DFT results

At the r²SCAN+rVV10 level, atomic F adsorbed on hydroxylated α-Al2O3(1-102), with 4.1 terminal OH and 4.1 bridging OH per nm² (coverage 0.82 per nm²) (remark: a bond of the surface opens) shows a minimum F-Al distance between adsorbate F and surface Al of 1.73 angstrom and a shortest H···F hydrogen-bond distance (surface O-H donor) of 1.91 angstrom.

At the r²SCAN on r²SCAN+rVV10 geometries level, a surface O atom (bonded to 3 Ru, and to Ta of the adsorbate; 0.1 Å above the adsorbate-free surface's top heavy atom) beside intact adsorbed TaF5 on Ru(0001), with a quarter layer of O in hcp hollows (2×2) (coverage 0.99 per nm²) shows a net Bader charge of the oxygen atom in the ground state of -1.09 e and a Bader charge on core-ionised O, counting the hole's positive charge of -0.75 e.

At the r2SCAN meta-GGA level, a free-standing 0.8 nm thick (0001) film of MoP [P-6m2] (5 atomic layers, both faces Mo-terminated, with 5.5 O atoms/nm² adsorbed in an ordered layer on the top face, 300 K, current along [11-20]) (remark: not checked against measurements; for the clean film: magnetic here, unlike the bulk, perhaps spuriously; for the clean film: functionals differ widely on its moments) shows a ballistic conductance normalized to the clean-film value in the same crystallographic direction of 0.824.

At the r²SCAN-D4/SMD//B3LYP-D4 level, the wet-etch step in which H₃PO₄ in water breaks the Si-N bond of the SiCN cluster model Si(CH₂SiH₃)(OH)₂-NHSiH₃ (3 further explicit waters, etchant at 1 mol/L, associative path) (remark: this method missed its lab check; the change with temperature is unreliable; ωB97M-V's Si-N barriers are far below those from measured etch rates) shows a decadic logarithm of the Eyring–Polanyi rate per bond in s⁻¹ at 80 °C with etchant at 1 mol dm⁻³ of 5.8 and a decadic logarithm of the Eyring–Polanyi rate per bond in s⁻¹ at 160 °C with etchant at 1 mol dm⁻³ of 5.0.

At the r²SCAN+rVV10 level, the band of the rock of BH3 bonded to Si (2 modes per cell) at the reacting site after the step B2H6(g) → BH3* + BH3(g) (at an adatom and the nearest rest atom (bare Si and bare Si)) on clean Si(111)-2×2 with adatoms (1.5 nm² cell) (remark: not checked against measurements; this method's intensities are noisy on Si and Ge, and weak ones by twofold or more; the product may have lower forms) shows an infrared intensity per cell for polarization perpendicular to the surface of 0.1 km/mol.

At the DD-r²SCAN level, V_N in β-N₄Si₃ (on the N site with 3 Si neighbours at a mean 1.74 Å, net spin 1 μB at charge 0 and 0 μB at charge -1, in a metastable form at charge 0) shows a (0/−) CTL above the VBM of 3.67 eV and a (0/−) CTL below the CBM of 3.28 eV.

At the HSE06 on r²SCAN geometries level, an O atom (bonded to 1 In and 2 Ga; 3.20 Å from the defect) at an O vacancy (charge 0; the missing O was bonded to 3 Ga; nearest metals Ga at 1.5 Å, Ga at 1.7 Å, Ga at 2.3 Å, Ga at 3.1 Å and Zn at 3.1 Å) in non-crystalline In–Ga–Zn oxide with [In]:[Ga]:[Zn] = 1:4:1 (remark: such values missed their lab check; a learned potential made the glass) shows a ¹⁷O quadrupolar coupling constant C_Q of 6.22 MHz.

According to r²SCAN+rVV10, polar orthorhombic (Pca2_1) ZrO₂, La on 3.12% of cation sites, Al on 3.12% of cation sites, compensating O vacancies on 1.56% of O sites (stress-free, one quasi-random Zr30LaAlO63 cell, uniform polarization reversal with oxygen crossing the cation planes, through Pbcm) has an average displacement of the anions with respect to the cations of 0.714 angstrom and an effective charge of an anion over its travel of -2.00 e.